DFT results

| formula | space group | functional | calculated bandgap energy [eV] |
|---|---|---|---|
| AlV₃O₆F₂ | Cm, #8 | r²SCAN+U | 0.0 |